DFT results

Crystal & Symmetry & Case & Method & Remark & Result \\
\hline
Ti at the (11-21)[1-100] symmetric tilt grain boundary in hcp Ru & - & one solute atom per 0.84 nm² & PBEsol & only its sign in r2SCAN was checked against measurements & change in Griffith work of interfacial separation per solute atom (Rice-Wang, negative if embrittling), solute at the energetically preferred site on either fracture surface -0.59 eV \\
gas-phase dissociative ionization e⁻ + Hf(NMe2)(OMe) → Hf(OMe) + NMe2⁺ + 2 e⁻ & - & - & B2GP-PLYP-D3(BJ)//ωB97X-D3(BJ) & not checked against measurements; a ground state's spin is unsure; the ion is taken intact, though it has a lower isomer & thermochemical onset at 0 K 12.80 eV \\
α-cristobalite SiO$_2$(101) surface with 4.9 single silanol groups per nm² & - & F atom (in C2F3O2; bonded to C; one of 3 alike) of the adsorbed product of the step OH* + CF3COOH → O2CCF3* + H2O, coverage 0.61 per nm² & HSE06 ΔSCF on r²SCAN+rVV10 geometries & its lab check passed, but had no case like this; the product may have lower forms & F 1s core ionization energy (relative to the vacuum level of the surface with no adsorbate, calibrated using one experimental peak) 694.14 eV \\
amorphous phase of In-Ga-Zn-O with 1:3:6 cation stoichiometry & - & O atom (bonded to 1 In, 1 Ga and 2 Zn at 1.91 to 2.20 Å), defect-free, quenched sample 1 & LAK on r²SCAN geometries & such values missed their lab check; a learned potential made the glass & ¹⁷O C_Q 1.71 MHz \\
a-Ta$_2$O$_5$ slab with 4.7 surface OH per nm² & - & bis(ethylcyclopentadienyl)ruthenium adsorbed on a full inhibitor layer of trimethoxy(propyl)silane (bound by Si(nPr)(OMe)3 + H* → SiC5H13O2* + CH4O; 1.6 per nm²), less one molecule per cell,, 1.27 nm² cell & transition-state theory on ωB97M-V//r²SCAN+rVV10 & not checked against measurements; one patch of a glass that a learned potential made; the slab has a lower form; with estimated vibrations & Arrhenius activation energy of molecular desorption at 250 °C 1.09 eV; lg(k$_{des}$/s⁻¹), molecular desorption, T = 150 °C 5.2; lg(k$_{des}$/s⁻¹), molecular desorption, T = 250 °C 7.7; lg(k$_{des}$/s⁻¹), molecular desorption, T = 350 °C 9.4 \\
Pd2Si & P-62m & Pd-Si divacancy & PBEsol + transition-state theory with r²SCAN vibrations & the same calculation in r2SCAN missed its lab check on diffusion in compounds; the vibrations may not be converged with the k-points; a lower path may exist; may depend on the cell's size; the crystal distorts easily, so it may depend on the cell; may be far off, as the crystal is nearly unstable & log10 of the basal-plane defect diffusion coefficient in cm²/s at 300 °C -9.9 \\
AlF$_3$* on Al/Ir-terminated IrAl(110) & - & - & detailed balance with unit sticking on optB88-vdW//rev-vdW-DF2 & the same calculation in rev-vdW-DF2 missed its lab check on binding energies & desorption rate constant at 200 °C, log10(k/s⁻¹) -6.6; desorption rate constant at 300 °C, log10(k/s⁻¹) -2.5; desorption rate constant at 400 °C, log10(k/s⁻¹) 0.3 \\
three-step thermal ALD of Ir on Ir(111) (CpIr(ethylene)2 → CH$_3$CH$_2$I → H$_2$) & - & doses: 10 Pa for 2 s then 100 Pa for 10 s then 100 Pa for 10 s, with 5 s purges & a mean-field microkinetic model on optB88-vdW//rev-vdW-DF2 (worse than guessing on published processes) & this model missed its lab check; the model has no sink for the precursor's carbon, so any that stays limits growth; self-limited growth, with solid C favoured & net areal density of Ir atoms added per cycle at 400 °C 1.8 atoms/nm² \\
bare Cu(111) slab & - & reaction Co(CO)3(NO) → O* + C3CoNO3*, 0.88 nm² cell & r²SCAN+rVV10 & - & transition-state Bader charge of the reacting N atom -0.69 e; transition-state Bader charge of the reacting O atom -0.81 e \\
gaseous Cr(PF3)5 & - & - & PBE0-D3(BJ) & - & electric dipole moment 1.57 D; energy of the highest-lying occupied molecular orbital -7.64 eV; calculated HOMO-LUMO energy gap 4.03 eV; zero-point energy (ZPE) 144.9 kJ mol⁻¹; absolute entropy at 298 K (standard state) 712 J/(mol K); harmonic wavenumber of the strongest infrared band 919 cm-1 \\
AlRh & Pm-3m, no. 221 & Mn substituting for Rh at the (110) antiphase boundary, with a shift of 1/2[1-11], after sliding sideways from the ideal structure & r2SCAN & - & Bader charge of Mn at the site nearest the fault plane 0.06 e; nearest-neighbour distance of Mn at the site closest to the fault plane 2.62 Å; net atomic charge of Mn from Bader analysis, far from the fault -0.48 e; shortest bond length of Mn in the bulk-like region away from the fault 2.579 Å; ΔV$_{rel}$ at a site remote from the fault plane 0.6 Å^3 \\
transition state for protolytic elimination of HCl from WCl$_5$ + (CH$_3$)$_3$CNH$_2$ to form W((CH$_3$)$_3$CNH)Cl$_4$ in the gas phase & - & doublet path & ωB97X-D3(BJ) & - & d(H–Cl) of the forming bond 1.38 Å; MBO(H···Cl) for the bond being formed 0.74 \\
oxygen adatom on a free-standing trigonal-prismatic (2H) WTe$_2$ monolayer & - & - & rev-vdW-DF2 & the same atoms are lower as another defect; not checked against measurements & binding energy of the free neutral atom to the sheet (positive if bound) 3.08 eV \\
polar orthorhombic (Pca21) HfO2 with Sn on 6.25% of the cation sites & - & stress-free, one quasi-random Hf30Sn2O64 cell, uniform polarization reversal with the polar and spacer layers swapping roles & r2SCAN & the same calculation in r2SCAN+rVV10 missed its lab check; real films switch at far lower fields & E$_c$,int from the path's maximum slope, forward direction 18.3 MV/cm; backward-switching intrinsic E$_c$, from the steepest gradient of the energy–polarization path 18.4 MV/cm \\
gas-phase dissociation In(dmp) → In + dmp & - & dmp: 3-dimethylaminopropyl & B2GP-PLYP-D3(BJ)//ωB97X-D3(BJ) & not checked against measurements & bond dissociation energy at 0 K 2.53 eV \\
rhombohedral TiBaO$_3$ & - & Ge on the Ti site (Ge$_{Ti}$) & DD-RSH-CAM & this charge state isn't settled & nearest-neighbour Ge–O distance, charge state +2 1.75 Å; distance of the Ge atom from the lattice site, charge +2 0.32 Å; nearest-neighbour Ge–O distance, charge state +1 1.77 Å; distance of the Ge atom from the lattice site, charge +1 0.23 Å; nearest-neighbour Ge–O distance, charge state 0 1.86 Å; distance of the Ge atom from the lattice site, charge 0 0.08 Å \\
(Ga, Ta) co-doped rutile TiO$_2$ with 3 Ga and 3 Ta on Ti sites in 8 formula units & - & one quasi-random cell, stress-free, space group Imm2, the ideal rutile cell's axes a ≤ b, single domain at 0 K and fixed strain & r²SCAN+rVV10 with PBEsol's Born charges and ε∞ & this method missed its lab check; undoped rutile TiO2 comes out much too soft & isotropic average of the static dielectric tensor 46.4; static ε$_r$ (E ∥ a) 54.0; static permittivity in the b direction 54.0; static dielectric constant along c 31.3 \\
amorphous gallium-zinc oxide (1:1 Ga:Zn) & - & Zn atom (neighbours O at 1.88, 1.94, 1.99 and 2.17 Å; nearest metal Zn at 2.91 Å; 2.65 Å from the defect) at an O vacancy (charge +2; the missing O was bonded to 2 Ga and 1 Zn; nearest metals Zn at 2.7 Å, Ga at 2.7 Å, Ga at 3.1 Å, Zn at 3.7 Å and Ga at 3.8 Å) & r2SCAN & not checked against measurements; a learned potential made the glass; without the cell's charged background, about 0.2 eV higher per unit of positive charge; with the core hole its sign may differ & initial-state chemical shift of the Zn 1s binding energy from its mean in the defect-free film 0.23 eV; ΔE$_B$(Zn 1s, initial state) with respect to the same site in the defect-free cell 0.42 eV \\
third transition state in the aqueous cleavage of the Si-O bond of Si(OSiH3)2F-OSiH3 (a cluster model of SiO2) by F⁻ with NH4⁺ & - & 3 further explicit waters, etchant at 1 mol/L, its parts already together, associative path; at this point: 3 H transfers & ωB97M-V/SMD//B3LYP-D4 & - & Wiberg bond order between the central Si and the leaving O 0.54; IAO charge on the central Si atom 1.86 e; intrinsic atomic orbital (IAO) charge of the departing oxygen -1.03 e \\
the gas-phase dissociative ionization e⁻ + TaCl4(NH2) → TaCl3(NH2) + Cl⁺ + 2 e⁻ & - & - & B2GP-PLYP-D3(BJ)//ωB97X-D3(BJ) & not checked against measurements & thermochemical onset at 0 K 16.90 eV \\
chlorine incorporated in place of oxygen in an amorphous InGaZnO$_4$ network quenched at 3 kelvin per picosecond & - & at an O site originally bonded to Ga at 1.87 Å, Zn at 2.06 Å, In at 2.12 Å, Fermi level at the conduction band minimum, against ½Cl2 and ½O2 & r2SCAN & a learned potential made the glass; not checked against measurements; one site in one model; in a larger cell the conduction band may take its electrons & E$_f$ (q = -1) 2.76 eV \\
gaseous Ni(EtCp)H⁻ & - & doublet, anion of: (ethylcyclopentadienyl)hydridonickel & ωB97X-D3(BJ) & - & center-to-ligand d$_{min}$(Ni–C) 2.128 Å; longest Ni–C distance from the central atom to a ligand 2.562 Å; distance from the nickel centre to a ligand hydrogen atom 1.581 Å; EtCp-Ni-H angle 156 degrees \\
amorphous indium-gallium oxide (3:1 In:Ga) & - & O atom (bonded to 4 In; 3.84 Å from the defect) at an O vacancy holding two H (charge +2; as one H on metal and a hydroxyl; the missing O was bonded to 3 In; nearest metals In at 1.8 Å, In at 2.2 Å, In at 2.3 Å, In at 3.7 Å and In at 3.7 Å) & r2SCAN & such values missed their lab check; a learned potential made the glass & ¹⁷O C_Q 3.91 MHz; quadrupole asymmetry parameter η 0.48 \\
gas-phase dissociation Al(allyl)3⁺ (rearranged) → Al(allyl)2⁺ + allyl & - & - & ωB97M-V//ωB97X-D3(BJ) & not checked against measurements & ΔE of dissociation at 0 K 0.87 eV \\